[WC] Ba2PbTiO6 [Fm-3m]: effective mass of electrons = 0.38 m_0
[DFT-LDA] triclinic C₄H₅BrN₂O [P-1, No. 2], at p = 3 GPa (remark: doubtful): effective mass of electrons = 2.31 m_0
[GFN1-xTB (tight binding)] tetragonal As₅B₄Sc [I-4, No. 82] (remark: doubtful): effective mass of electrons = 5.68 m_0
[HSE03] monoclinic Ba₂H₃N₃Sr₄ [C2/m, No. 12]: effective mass of electrons = 0.58 m_0
[rev-vdW-DF2] Sn3Sc6Te11Se [Cm] (remark: doubtful): effective mass of electrons = 1.21 m_0
[r²SCAN+rVV10] triclinic C₂INO [P-1, No. 2]: effective mass of electrons = 2.10 m_0
[N12] Ba2Bi2O5 [P21/c], at 4.5 GPa: effective mass of electrons = 0.59 m_0
[rev-vdW-DF2] rhombohedral Ba₂Br₂S [R-3m, No. 166]: effective mass of electrons = 0.76 m_0
[mBEEF] orthorhombic OSn [Cmce, No. 64], at p = 2 GPa: effective mass of electrons = 0.28 m_0
[vdW-DF2] monoclinic BiBr₃ [P2₁/c, No. 14], -0.5% strain applied along the [010] axis: effective mass of electrons = 0.66 m_0
[r2SCAN meta-GGA] monoclinic Ag₅ClSe₂ [C2/m, No. 12], biaxial ε∥ = +0.8%, (001) plane: effective mass of electrons = 0.24 m_0
[DFT-LDA] monoclinic C₆H₆F₈O₆ [C2/c, No. 15], at p = 1 GPa: effective mass of electrons = 3.05 m_0
[GLLB-SC] Tl2PdF3Br [Amm2], +6.75% shear strain between [001] and [100] (remark: doubtful: the differences between the cells may be largely numerical noise or rounding): effective mass of electrons = 1.39 m_0
[r2SCAN meta-GGA] Na2TlNbO4 [I-42m], -1% biaxial strain in the (110) plane: effective mass of electrons = 0.65 m_0
[r²SCAN+SOC] monoclinic CaGe₂O₈Pb₃ [C2, No. 5], +1% strain applied along the [010] axis: effective mass of electrons = 1.24 m_0
[r2SCAN meta-GGA] Ga5AlP2Sb4 [C2], -2.4% biaxial strain in the (001) plane: effective mass of electrons = 0.12 m_0
[DFT (PBEsol)] tetragonal Hf₄N₂O₅ [I4cm, No. 108]: effective mass of electrons = 0.80 m_0
[AM05] hexagonal AgAlO₂ [P6₃/mmc, No. 194], under +6.75% shear between [0001] and [11-20]: effective mass of electrons = 0.48 m_0
[DFT (PBEsol)] monoclinic Fe₂Na₆O₅ [Cm, No. 8] (remark: doubtful): effective mass of electrons = 8.44 m_0
[DFT (PBEsol)] tetragonal Cu₄La₄O₄SSe₃ [P4mm, No. 99], -0.8% strain applied along the [110] axis: effective mass of electrons = 0.57 m_0
[r²SCAN+D3(BJ)] triclinic C₁₄H₁₄Br₂N₂OZn [P-1, No. 2] (remark: doubtful: the cell isn't fully relaxed): effective mass of electrons = 6.21 m_0
[rVV10] triclinic C₂₆H₁₀F₂N₄S₂ [P-1, No. 2], at p = 3 GPa (remark: doubtful: the cell isn't fully relaxed): effective mass of electrons = 0.85 m_0
[rVV10] monoclinic Br₂I₆NbTa [C2, No. 5], under uniaxial strain of +1.5% in the [010] direction, other dimensions fixed: effective mass of electrons = 1.27 m_0
[r2SCAN meta-GGA] rhombohedral GaMgO₄Sc [R3m, No. 160]: effective mass of electrons = 0.44 m_0
[AK13] monoclinic C₄H₅N₂O₃P [P2₁/c, No. 14], at p = 4 GPa: effective mass of electrons = 3.51 m_0
[DFT (PBEsol)] monoclinic CdO₃Si [P2₁/c, No. 14], +2% strain applied along the [010] axis: effective mass of electrons = 0.37 m_0
[HLE16] trigonal AlGePS [P3m1, No. 156]: effective mass of electrons = 0.50 m_0
[mBEEF] orthorhombic As₂B₅PSb₂ [Imm2, No. 44]: effective mass of electrons = 0.38 m_0
[WC] perovskite F₃KZn [Pm-3m, No. 221], biaxial ε∥ = +2.4%, (110) plane: effective mass of electrons = 0.44 m_0
[rSCAN] CsRbZnFeH6 [P3m1]: effective mass of electrons = 1.75 m_0
[r2SCAN meta-GGA] monoclinic Au₂Cl₈CsK [C2, No. 5], under +3% shear between [010] and [001] (remark: doubtful): effective mass of electrons = 6.41 m_0
[r²SCAN+rVV10] SnSe [P21/m]: effective mass of electrons = 0.19 m_0